DFT results

Compound; Symmetry; Functional; Result
hexagonal GeSb4Te7; P-3m1; r²SCAN+rVV10 and r²SCAN; mean electronic permittivity 41.82
AgInTeSe; Cc; r²SCAN+rVV10 and r²SCAN; mean electronic permittivity 9.18
rhombohedral ordered Ga0.8Al0.2Sb; R3m; r²SCAN+rVV10 and r²SCAN; mean electronic permittivity 14.01
orthorhombic ZrSr2O4; Pbam; r²SCAN; "mean electronic permittivity 3.80; mean static permittivity 24.5; mean polar phonon 61 meV; mean phonon 37 meV"
marcasite-type RuSb2; -; r²SCAN; mean electronic permittivity 21.59
trigonal GaRaSiH; P3m1; r²SCAN; "mean electronic permittivity 13.80; mean static permittivity 19.6; mean polar phonon 42 meV; mean phonon 46 meV"
tetragonal Ga2AuCuTe4; I-4; r²SCAN+rVV10 and r²SCAN; mean electronic permittivity 13.42
orthorhombic BiLaF6; Amm2; r²SCAN; mean electronic permittivity 3.04